Simulation summary

Crystal  Space group  Theory  Result
InSn5  P-1  r2SCAN meta-GGA  CIE 1976 lightness 94; a* (CIELAB colour) -1; CIELAB b* (+ yellow, − blue) -1; CIELAB chroma C* 2
Hf₂MoIr  Fm3̄m  r2SCAN meta-GGA  density of states at the Fermi level 0.85 per eV per atom
WMnRh₂  I4/mmm  r2SCAN meta-GGA  average atomic basin volume of tungsten from Bader analysis 14.4 Å^3; average atomic basin volume of manganese from Bader analysis 10.3 Å^3; average atomic basin volume of rhodium from Bader analysis 15.8 Å^3
ordered Hf₀.₅Ti₂.₅C₂  C2/m  r2SCAN meta-GGA  N(E_F) with SOC 0.57 per eV per atom; cohesive energy with SOC 6.79 eV/atom